DFT results

Cd₃ZnSe₂Te₂ (space group P3m1, trigonal), -4.5% [0001] uniaxial strain
functional: SevenNet-0 (machine-learned potential)
remark: without LO-TO splitting
highest Γ-point phonon frequency: 202 cm^-1